First-principles data

Within rSCAN, the (110) surface of GeSiO4 in C2221 (14.9 Å film) is found to have an ionization potential of 8.67 eV.